First-principles data

With PBEsol, we obtain for the (010) facet of CdNa₂Cl₄ in Pbam (17.7 Å thick film) a mean distance to the nearest neighbour of 2.635 Å, a distance between the film's outermost nuclei of 16.85 Å and a shortest distance between two atoms of 2.518 Å.
Calculations on a film, in (0001) orientation, of SnFe₃ (about 8 Å thick, with germanium in place of the outermost tin) with PBEsol yield a mean distance to the nearest neighbour of 2.482 Å, a height between the outermost atoms of 6.373 Å and a distance from a replaced site to the nearest atom of the rest of the film of 2.640 Å.
With PBE, we obtain for the (001) facet of NaCl-type BiY (15.8 Å thick film) a mean distance to the nearest neighbour of 3.120 Å, a distance between the film's outermost nuclei of 12.96 Å and a shortest distance between two atoms of 3.053 Å.
With PBEsol, we obtain for the (001) surface of GeSiO4 in P21 (21.1 Å film) a mean distance to the nearest neighbour of 1.653 Å, a distance between the film's outermost nuclei of 20.75 Å and a shortest distance between two atoms of 1.619 Å.
With PBEsol, we obtain for a 2D slab of Al₄P₃N a mean distance to the nearest neighbour of 2.025 Å, a height between the outermost atoms of 0.000 Å, a lattice constant a of 7.404 Å, a mean distance from N to its 3 nearest neighbours of 1.850 Å and a mean distance from P to its 3 nearest neighbours of 2.247 Å.
With PBE, we obtain for the (100) surface of MgZn2S2Se in I-4m2 (8.0 Å film) a mean distance to the nearest neighbour of 2.354 Å, a distance between the film's outermost nuclei of 6.323 Å and a shortest distance between two atoms of 2.297 Å.
With r2SCAN, we obtain for the (111) facet of antifluorite Na₂S (7.5 Å thick film) a mean distance to the nearest neighbour of 2.803 Å, a distance between the film's outermost nuclei of 5.496 Å and a shortest distance between two atoms of 2.791 Å.
With PBEsol, we obtain for the (110) facet of AlInSc₃N₅ in I4mm (8.9 Å thick film) a mean distance to the nearest neighbour of 2.113 Å, a distance between the film's outermost nuclei of 6.961 Å and a shortest distance between two atoms of 1.974 Å.
With r2SCAN+D3(BJ), we obtain for a 2D slab of BiSbSe₂Te in R3m (thickness 1 layer) a mean distance to the nearest neighbour of 2.896 Å, a height between the outermost atoms of 7.216 Å and a lattice constant a of 4.155 Å.
With PBEsol, we obtain for the (100) surface of CaMnCoP2 in I-4m2 (7.6 Å film) (remark: doubtful) a mean distance to the nearest neighbour of 2.293 Å, a distance between the film's outermost nuclei of 6.031 Å and a shortest distance between two atoms of 2.091 Å.
Calculations on the (100) surface of Co6Pd in C2/m (3.9 Å film) with PBEsol yield a mean distance to the nearest neighbour of 2.325 Å, a distance between the film's outermost nuclei of 3.052 Å and a shortest distance between two atoms of 2.278 Å.
Calculations on a sheet of Hf2VS3Te3 in Cm (1 layer) with rev-vdW-DF2 (remark: doubtful) yield a mean distance to the nearest neighbour of 2.563 Å, a height between the outermost atoms of 3.325 Å, a lattice constant a of 3.630 Å and a lattice constant b of 18.86 Å.
Calculations on the (0001) surface of MoPb2 in P6222 (7.6 Å film) with PBEsol yield a mean distance to the nearest neighbour of 2.879 Å, a distance between the film's outermost nuclei of 5.446 Å and a shortest distance between two atoms of 2.719 Å.
Calculations on the (010) surface of HfZrO4 in Pc (15.9 Å film) with PBE yield a mean distance to the nearest neighbour of 2.035 Å, a distance between the film's outermost nuclei of 15.46 Å and a shortest distance between two atoms of 1.985 Å.
With PBE+D3(BJ), we obtain for a 2D slab of ordered In₀.₅Ga₀.₅S in P6₃mc (thickness 1 layer) a mean distance to the nearest neighbour of 2.447 Å, a height between the outermost atoms of 4.951 Å and a lattice constant a of 3.725 Å.
Calculations on the (110) facet of NbTi₃N₄ in P4/mmm (6.5 Å thick film) with PBE yield a mean distance to the nearest neighbour of 2.062 Å, a distance between the film's outermost nuclei of 4.638 Å and a shortest distance between two atoms of 1.989 Å.